Simulation summary

compound; symmetry; system; method; remark; ⁶⁹Ga isotropic hyperfine coupling [MHz]; b(⁶⁹Ga) (axial hf term, A∥ = a + 2b) [MHz]
wurtzite gallium nitride; -; N self-interstitial neighboring a Sc-on-Ga substitution, charge +2, spin 1/2, about Cs symmetry, nucleus: Ga with 4 N at 1.91 to 2.01 Å, 4.54 Å from the atom with the most spin, mean of 2 alike; r2SCAN on HSE06 geometries; "the isotropic part lacks core polarization; in a test radical the isotropic part was over 25% off the all-electron value"; 8.65; 1.29
zinc-blende gallium arsenide; F-43m, No. 216; antisite Ga on the As sublattice neighboring a C-on-As substitution, charge 0, spin 1/2, about Cs symmetry, nucleus: Ga with 1 Ga at 2.38 Å and 3 As at 2.45 to 2.47 Å, 2.38 Å from the atom with the most spin; DD-PBE0 on HSE06 geometries; "probably depends on the cell's size; rough, as it's sensitive to the k-mesh; the isotropic part lacks core polarization"; -55.2; -0.91